Ti4NbCo3 in No. 47 was studied in r2SCAN, where its average interband contribution to Im(ε) in the 800–2500 nm range equals 36.
TiVAs2 in No. 164 was studied in r2SCAN, where its minimum vanadium–arsenic bond distance d_min equals 2.58 angstrom and its minimum titanium–arsenic bond distance d_min equals 2.59 angstrom.
tetragonal SnP was studied in r2SCAN, where its imaginary dielectric function ε2 (interband only) at 0.5 eV equals 0.00, its imaginary dielectric function ε2 (interband only) at 0.75 eV equals 0.00, its imaginary dielectric function ε2 (interband only) at 1 eV equals 0.00, its imaginary dielectric function ε2 (interband only) at 1.25 eV equals 0.18, its imaginary dielectric function ε2 (interband only) at 1.5 eV equals 1.5 and its imaginary dielectric function ε2 (interband only) at 2 eV equals 13.
Within r2SCAN, PdPt3Zn7 in No. 63 is found to have a minimum platinum–zinc bond distance d_min of 2.57 angstrom, a distance between nearest zinc atoms of 2.57 angstrom and a minimum palladium–zinc bond distance d_min of 2.59 angstrom.